Computed values

O-deficient, Al-doped monoclinic ZrO₂ (P21/c), 12.5% of cation sites holding Al and 3.12% of O sites empty for charge neutrality, clamped to the polar phase's (001) plane at +2% biaxial strain, in its own lowest orientation, one quasi-random Zr28Al4O62 cell; r²SCAN (remark: not checked against measurements); shortest pseudocubic lattice parameter 5.099 Å; intermediate axis length of the pseudocubic unit cell 5.138 Å; length of the longest pseudocubic cell edge 5.372 Å
Sn-doped antipolar orthorhombic Pbca Hf₀.₅Zr₀.₅O₂ with 6.25% of the cation sites occupied by Sn, clamped to the polar phase's (111) plane at -2% biaxial strain, in its own lowest orientation, one quasi-random Hf15Zr15Sn2O64 cell; LDA (remark: not checked against measurements); shortest pseudocubic lattice parameter 4.939 Å; intermediate axis length of the pseudocubic unit cell 4.983 Å; length of the longest pseudocubic cell edge 5.155 Å
Al/P co-doped orthorhombic Pbcn HfO₂ with 9.38% Al and 9.38% P on the cation sites, stress-free, one quasi-random Hf26Al3P3O64 cell; r2SCAN+rVV10 (remark: not checked against measurements); shortest pseudocubic lattice parameter 4.874 Å; intermediate axis length of the pseudocubic unit cell 5.035 Å; length of the longest pseudocubic cell edge 5.403 Å
vacancy-compensated Pbcn-HfO₂ containing 3.12 at.% La and 3.12 at.% Y on a cation basis with 1.56% of its O sites empty, stress-free, one quasi-random Hf30LaYO63 cell; r²SCAN (remark: not checked against measurements); shortest pseudocubic lattice parameter 4.944 Å; intermediate axis length of the pseudocubic unit cell 5.240 Å; length of the longest pseudocubic cell edge 5.721 Å
antipolar orthorhombic (Pbca) HfO₂ doped with 6.25 cat.% Lu, charge-compensated by oxygen vacancies on 1.56% of the O sites, clamped to the polar phase's (001) plane at 0% biaxial strain, in its own lowest orientation, one quasi-random Hf30Lu2O63 cell; GGA-PBEsol (remark: not checked against measurements); shortest pseudocubic lattice parameter 5.028 Å; intermediate axis length of the pseudocubic unit cell 5.058 Å; length of the longest pseudocubic cell edge 5.236 Å
orthorhombic antipolar Hf₀.₅Zr₀.₅O₂ (space group No. 61, Pbca) containing aluminum on 6.25% and tantalum on 6.25% of its cation sites, clamped to the polar phase's (001) plane at 0% biaxial strain, in its own lowest orientation, one quasi-random Hf14Zr14Al2Ta2O64 cell; LDA (remark: not checked against measurements); shortest pseudocubic lattice parameter 4.932 Å; intermediate axis length of the pseudocubic unit cell 4.958 Å; length of the longest pseudocubic cell edge 5.193 Å
antipolar orthorhombic (Pbca) Hf₀.₅Zr₀.₅O₂ doped with 3.12 cat.% Sr, charge-compensated by oxygen vacancies on 1.56% of the O sites, clamped to the polar phase's (001) plane at -3% biaxial strain, in its own lowest orientation, one quasi-random Zr16Hf15SrO63 cell; GGA-PBEsol (remark: not checked against measurements); shortest pseudocubic lattice parameter 4.889 Å; intermediate axis length of the pseudocubic unit cell 5.095 Å; length of the longest pseudocubic cell edge 5.295 Å
monoclinic HfO₂ (P21/c) alloyed with Ba and Ta at 3.12% and 6.25% of the metal sites, respectively, stress-free, one quasi-random Hf29Ta2BaO64 cell; HSE06 (remark: not checked against measurements); shortest pseudocubic lattice parameter 5.147 Å; intermediate axis length of the pseudocubic unit cell 5.190 Å; length of the longest pseudocubic cell edge 5.314 Å
antipolar orthorhombic (Pbca) ZrO₂ doped with 6.25 cat.% Nd, charge-compensated by oxygen vacancies on 1.56% of the O sites, clamped to the polar phase's (001) plane at +2% biaxial strain, in its own lowest orientation, one quasi-random Zr30Nd2O63 cell; LDA (remark: not checked against measurements); shortest pseudocubic lattice parameter 4.932 Å; intermediate axis length of the pseudocubic unit cell 5.140 Å; length of the longest pseudocubic cell edge 5.339 Å
O-deficient, Y-doped monoclinic ZrO₂ (P21/c), 12.5% of cation sites holding Y and 3.12% of O sites empty for charge neutrality, clamped to the polar phase's (001) plane at 0% biaxial strain, in its own lowest orientation, one quasi-random Zr28Y4O62 cell; r2SCAN+rVV10 (remark: not checked against measurements); shortest pseudocubic lattice parameter 5.101 Å; intermediate axis length of the pseudocubic unit cell 5.283 Å; length of the longest pseudocubic cell edge 5.322 Å
tetragonal (P42/nmc) ZrO₂ doped with Mg on 3.12% of the cation sites, with compensating vacancies on 1.56% and uncompensated vacancies on 3.12% of the O sites, stress-free, one quasi-random Zr31MgO61 cell; r2SCAN+rVV10 (remark: not checked against measurements); shortest pseudocubic lattice parameter 5.074 Å; intermediate axis length of the pseudocubic unit cell 5.074 Å; length of the longest pseudocubic cell edge 5.176 Å
HfO₂:Sn (Pca2₁, Sn on 6.25% of cation sites), clamped to the polar phase's (111) plane at +2% biaxial strain, in its own lowest orientation, one quasi-random Hf30Sn2O64 cell; r²SCAN (remark: not checked against measurements); shortest pseudocubic lattice parameter 5.064 Å; intermediate axis length of the pseudocubic unit cell 5.091 Å; length of the longest pseudocubic cell edge 5.320 Å